DFT results

| Formula | Space group | Case | Functional | Remark | Result |
|---|---|---|---|---|---|
| potassium tetrafluorobromate (KBrF4) | I4/mcm | O replacing F, 1 in 16 | SCAN+rVV10 | - | cell spin magnetic moment 1 Bohr magnetons; highest spin moment of any atom 0.440 Bohr magnetons |
| AgIn5S4Se4 | P-42m | P replacing Se, 1 in 8 | PBEsol | doubtful: the k-mesh, or the interpolation on it, may be too coarse | cell spin magnetic moment 0.291 Bohr magnetons; highest spin moment of any atom 0.083 Bohr magnetons |
| HfTi7Al2N6 | P3m1 | C replacing N (site 2 of 6), 4.17% C | HSE06 | doubtful | cell spin magnetic moment 1 Bohr magnetons |
| cubic calcium metasilicate perovskite | Pm-3m | Lu replacing Ca, 1 in 8 | r2SCAN+D3(BJ) | doubtful | cell spin magnetic moment 0.000 Bohr magnetons; highest spin moment of any atom 0.000 Bohr magnetons |